{"formula": "SrAg6O4", "sg": "Pnna", "xc": "r2SCAN", "hole effective mass along a [m0]": 3.0, "hole effective mass along the b axis [m0]": 4.1, "hole eff. mass (c direction) [m0]": 4.5}
{"formula": "NbV5Sb2", "sg": "P-4m2", "xc": "r2SCAN", "net magnetic moment μ [μB per atom]": 0.00}